Calculations on the reaction O-H* + HfCp2Cl2 → O-Hf(C5H5)2Cl* + HCl (HfCp2Cl2 = dichlorobis(cyclopentadienyl)hafnium) at a full inhibitor layer of bis(dimethylamino)dimethylsilane (bound by SiMe2(NMe2)2 + H* → SiC4H12N* + C2H7N; 2.1 per nm²), less one molecule per cell, on amorphous SiO2 with 4.1 OH per nm² (1.45 nm² cell, gas at 10 Pa) with transition-state theory on optB88-vdW//r2SCAN+rVV10 (remark: not checked against measurements; one patch of a glass that a learned potential made; the reference layer relaxed to a lower form; the slab has a lower form; with estimated vibrations) yield a log10 of the net turnover frequency in s⁻¹ at 150 °C, neglecting competing reactions of -3.6, a log10 of the net turnover frequency in s⁻¹ at 250 °C, neglecting competing reactions of -3.3 and a log10 of the net turnover frequency in s⁻¹ at 350 °C, neglecting competing reactions of -3.1.